Crystal, Space group, Functional, Binding energy of a hydrogen-like donor [meV], Orbital radius of a hydrogen-like donor [Å], Static permittivity that screens a point charge
BaAlF5, P212121, DFT-r2SCAN, 201.8, 5.1, 8.3
MgHfN₂, No. 141, DFT-r2SCAN, 2.9, 56.4, 42.8
CdSiAsP, No. 24, DFT-r2SCAN, 25.5, 21.7, 12.9
CdGaSbS, No. 160, r2SCAN+rVV10, 10.3, 57.3, 12.2